We ran TASK on a Si dangling bond (backed by three Si, a model of the Pb1 centre) with N in place of the Si near the interface of Si(001)/Si4O5N2 system (1.1 Å into the Si from interface 2) (remark: one site in one model; shallow levels aren't counted) and found that its single stable charge state over the full range of E_F in the Si gap is 0.00 e.

We ran HSE06 on a Si dangling bond (backed by two Si and one O) with P in place of the Si near the interface of HfO2/SiO2 on Si(001) (0.6 Å into the Si from interface 1, the upper (001) face of Si against SiO2) (remark: one site in one model; shallow levels aren't counted) and found that its single stable charge state over the full range of E_F in the Si gap is 0.00 e.